NiPtSb4 (P2/m); r²SCAN (remark: metallic, and in good metals electrons carry most of the heat); Pugh's ratio B/G: 2.00; P-wave velocity VP: 4.34 km s⁻¹; shear wave velocity: 2.38 km s⁻¹; average sound velocity: 2.65 km s⁻¹; ΘD: 279 K; minimum lattice thermal conductivity: 0.63 W m-1 K-1